Q: What does r2SCAN+U give for CeB2O4Cl (space group No. 2)?
A: The rms atomic displacement of cerium per Cartesian direction at 0 K is 0.034 angstrom, the rms atomic displacement of boron per Cartesian direction at 0 K is 0.054 angstrom, the rms atomic displacement of oxygen per Cartesian direction at 0 K is 0.059 angstrom and the rms atomic displacement of chlorine per Cartesian direction at 0 K is 0.060 angstrom.

Q: What does r2SCAN give for FeCoP (space group No. 62)?
A: The rms atomic displacement of iron per Cartesian direction at 0 K is 0.040 angstrom, the rms atomic displacement of cobalt per Cartesian direction at 0 K is 0.036 angstrom and the rms atomic displacement of phosphorus per Cartesian direction at 0 K is 0.042 angstrom.

Task: estimate the r2SCAN result for ZrTi2Ni9 (space group R-3m).
Answer: rms atomic displacement of zirconium per Cartesian direction at 0 K 0.033 angstrom, rms atomic displacement of titanium per Cartesian direction at 0 K 0.042 angstrom and rms atomic displacement of nickel per Cartesian direction at 0 K 0.039 angstrom

Task: estimate the r2SCAN result for MgAl(HPO4)(PO4)·2H2O (space group No. 4).
Answer: rms atomic displacement of magnesium per Cartesian direction at 0 K 0.053 angstrom, rms atomic displacement of aluminum per Cartesian direction at 0 K 0.046 angstrom, rms atomic displacement of hydrogen per Cartesian direction at 0 K 0.145 angstrom, rms atomic displacement of phosphorus per Cartesian direction at 0 K 0.042 angstrom and rms atomic displacement of oxygen per Cartesian direction at 0 K 0.064 angstrom

Task: estimate the r2SCAN result for NaGaCr2O8 (space group No. 12).
Answer: rms atomic displacement of sodium per Cartesian direction at 0 K 0.072 angstrom, rms atomic displacement of gallium per Cartesian direction at 0 K 0.040 angstrom, rms atomic displacement of chromium per Cartesian direction at 0 K 0.040 angstrom and rms atomic displacement of oxygen per Cartesian direction at 0 K 0.064 angstrom

Q: What does r2SCAN+rVV10 give for CsPSeS2 (space group No. 71)?
A: The rms atomic displacement of cesium per Cartesian direction at 0 K is 0.051 angstrom, the rms atomic displacement of phosphorus per Cartesian direction at 0 K is 0.054 angstrom, the rms atomic displacement of selenium per Cartesian direction at 0 K is 0.051 angstrom and the rms atomic displacement of sulfur per Cartesian direction at 0 K is 0.066 angstrom.

Q: What does r2SCAN give for hexagonal tantalum diboride?
A: The rms atomic displacement of tantalum per Cartesian direction at 0 K is 0.027 angstrom and the rms atomic displacement of boron per Cartesian direction at 0 K is 0.052 angstrom.

Task: estimate the r2SCAN result for CoAl3 (space group No. 62).
Answer: rms atomic displacement of cobalt per Cartesian direction at 0 K 0.039 angstrom and rms atomic displacement of aluminum per Cartesian direction at 0 K 0.052 angstrom

Q: What does r2SCAN give for Tl6TeO6 (space group No. 148)?
A: The rms atomic displacement of thallium per Cartesian direction at 0 K is 0.043 angstrom, the rms atomic displacement of tellurium per Cartesian direction at 0 K is 0.034 angstrom and the rms atomic displacement of oxygen per Cartesian direction at 0 K is 0.065 angstrom.

Q: What does r2SCAN give for Mg2MnCr3S8 (space group No. 166)?
A: The rms atomic displacement of magnesium per Cartesian direction at 0 K is 0.057 angstrom, the rms atomic displacement of manganese per Cartesian direction at 0 K is 0.045 angstrom, the rms atomic displacement of chromium per Cartesian direction at 0 K is 0.042 angstrom and the rms atomic displacement of sulfur per Cartesian direction at 0 K is 0.051 angstrom.

Q: What does r2SCAN give for Mn5Ge3 (space group No. 193)?
A: The rms atomic displacement of manganese per Cartesian direction at 0 K is 0.044 angstrom and the rms atomic displacement of germanium per Cartesian direction at 0 K is 0.039 angstrom.

Q: What does r2SCAN give for Ba3Te4O11 (space group No. 2)?
A: The rms atomic displacement of barium per Cartesian direction at 0 K is 0.040 angstrom, the rms atomic displacement of tellurium per Cartesian direction at 0 K is 0.038 angstrom and the rms atomic displacement of oxygen per Cartesian direction at 0 K is 0.069 angstrom.

Q: What does r2SCAN+rVV10 give for Cu2WTe4 (space group No. 111)?
A: The rms atomic displacement of copper per Cartesian direction at 0 K is 0.049 angstrom, the rms atomic displacement of tungsten per Cartesian direction at 0 K is 0.032 angstrom and the rms atomic displacement of tellurium per Cartesian direction at 0 K is 0.041 angstrom.

Q: What does r2SCAN give for Gd5Pb3 (space group No. 193)?
A: The rms atomic displacement of gadolinium per Cartesian direction at 0 K is 0.038 angstrom and the rms atomic displacement of lead per Cartesian direction at 0 K is 0.034 angstrom.

Q: What does r2SCAN give for Ca2PdF6 (space group No. 64)?
A: The rms atomic displacement of calcium per Cartesian direction at 0 K is 0.047 angstrom, the rms atomic displacement of palladium per Cartesian direction at 0 K is 0.036 angstrom and the rms atomic displacement of fluorine per Cartesian direction at 0 K is 0.062 angstrom.

Task: estimate the r2SCAN result for LiPN2 (space group No. 122).
Answer: rms atomic displacement of lithium per Cartesian direction at 0 K 0.081 angstrom, rms atomic displacement of phosphorus per Cartesian direction at 0 K 0.036 angstrom and rms atomic displacement of nitrogen per Cartesian direction at 0 K 0.049 angstrom

Q: What does r2SCAN+U give for Sr3FeRhO6 (space group No. 167)?
A: The rms atomic displacement of strontium per Cartesian direction at 0 K is 0.038 angstrom, the rms atomic displacement of iron per Cartesian direction at 0 K is 0.039 angstrom, the rms atomic displacement of rhodium per Cartesian direction at 0 K is 0.029 angstrom and the rms atomic displacement of oxygen per Cartesian direction at 0 K is 0.057 angstrom.

Q: What does r2SCAN+rVV10 give for molybdenite (molybdenum disulfide) (space group No. 194)?
A: The rms atomic displacement of molybdenum per Cartesian direction at 0 K is 0.031 angstrom and the rms atomic displacement of sulfur per Cartesian direction at 0 K is 0.044 angstrom.

Q: What does r2SCAN give for Ag6SiO4(SO4) (space group No. 141)?
A: The rms atomic displacement of silver per Cartesian direction at 0 K is 0.044 angstrom, the rms atomic displacement of silicon per Cartesian direction at 0 K is 0.044 angstrom, the rms atomic displacement of sulfur per Cartesian direction at 0 K is 0.044 angstrom and the rms atomic displacement of oxygen per Cartesian direction at 0 K is 0.063 angstrom.

Q: What does r2SCAN give for filled skutterudite ThRu4P12?
A: The rms atomic displacement of thorium per Cartesian direction at 0 K is 0.033 angstrom, the rms atomic displacement of ruthenium per Cartesian direction at 0 K is 0.029 angstrom and the rms atomic displacement of phosphorus per Cartesian direction at 0 K is 0.042 angstrom.

Task: estimate the r2SCAN result for paracelsian (barium aluminosilicate).
Answer: rms atomic displacement of barium per Cartesian direction at 0 K 0.039 angstrom, rms atomic displacement of aluminum per Cartesian direction at 0 K 0.044 angstrom, rms atomic displacement of silicon per Cartesian direction at 0 K 0.042 angstrom and rms atomic displacement of oxygen per Cartesian direction at 0 K 0.059 angstrom

Task: estimate the r2SCAN+rVV10 result for Cd2ZnSe2S (space group No. 36).
Answer: rms atomic displacement of cadmium per Cartesian direction at 0 K 0.047 angstrom, rms atomic displacement of zinc per Cartesian direction at 0 K 0.049 angstrom, rms atomic displacement of selenium per Cartesian direction at 0 K 0.045 angstrom and rms atomic displacement of sulfur per Cartesian direction at 0 K 0.052 angstrom

Q: What does r2SCAN give for hexalithium uranate (Li6UO6) (space group No. 166)?
A: The rms atomic displacement of lithium per Cartesian direction at 0 K is 0.081 angstrom, the rms atomic displacement of uranium per Cartesian direction at 0 K is 0.026 angstrom and the rms atomic displacement of oxygen per Cartesian direction at 0 K is 0.058 angstrom.

Task: estimate the r2SCAN+U result for Ca5FeSi6O18 (space group P-1).
Answer: rms atomic displacement of calcium per Cartesian direction at 0 K 0.047 angstrom, rms atomic displacement of iron per Cartesian direction at 0 K 0.043 angstrom, rms atomic displacement of silicon per Cartesian direction at 0 K 0.041 angstrom and rms atomic displacement of oxygen per Cartesian direction at 0 K 0.059 angstrom

Task: estimate the r2SCAN+rVV10 result for YAuSe2 (space group No. 31).
Answer: rms atomic displacement of yttrium per Cartesian direction at 0 K 0.046 angstrom, rms atomic displacement of gold per Cartesian direction at 0 K 0.047 angstrom and rms atomic displacement of selenium per Cartesian direction at 0 K 0.044 angstrom

Q: What does r2SCAN+rVV10 give for Ba4PbCl10 (space group No. 166)?
A: The rms atomic displacement of barium per Cartesian direction at 0 K is 0.042 angstrom, the rms atomic displacement of lead per Cartesian direction at 0 K is 0.051 angstrom and the rms atomic displacement of chlorine per Cartesian direction at 0 K is 0.061 angstrom.

Q: What does r2SCAN give for PtS2 (space group Fd-3m)?
A: The rms atomic displacement of platinum per Cartesian direction at 0 K is 0.028 angstrom and the rms atomic displacement of sulfur per Cartesian direction at 0 K is 0.046 angstrom.

Task: estimate the r2SCAN result for half-Heusler LuNiBi (space group No. 216).
Answer: rms atomic displacement of lutetium per Cartesian direction at 0 K 0.032 angstrom, rms atomic displacement of nickel per Cartesian direction at 0 K 0.043 angstrom and rms atomic displacement of bismuth per Cartesian direction at 0 K 0.030 angstrom

Q: What does r2SCAN give for MgZn2-type LuRe2?
A: The rms atomic displacement of lutetium per Cartesian direction at 0 K is 0.030 angstrom and the rms atomic displacement of rhenium per Cartesian direction at 0 K is 0.028 angstrom.

Q: What does r2SCAN give for CaZnOSe (space group No. 186)?
A: The rms atomic displacement of calcium per Cartesian direction at 0 K is 0.052 angstrom, the rms atomic displacement of zinc per Cartesian direction at 0 K is 0.047 angstrom, the rms atomic displacement of oxygen per Cartesian direction at 0 K is 0.059 angstrom and the rms atomic displacement of selenium per Cartesian direction at 0 K is 0.042 angstrom.

Q: What does r2SCAN give for SmCo3Ga2 (space group No. 191)?
A: The rms atomic displacement of samarium per Cartesian direction at 0 K is 0.036 angstrom, the rms atomic displacement of cobalt per Cartesian direction at 0 K is 0.043 angstrom and the rms atomic displacement of gallium per Cartesian direction at 0 K is 0.042 angstrom.

Task: estimate the r2SCAN result for silver orthoborate (Ag3BO3) (space group No. 167).
Answer: rms atomic displacement of silver per Cartesian direction at 0 K 0.048 angstrom, rms atomic displacement of boron per Cartesian direction at 0 K 0.058 angstrom and rms atomic displacement of oxygen per Cartesian direction at 0 K 0.069 angstrom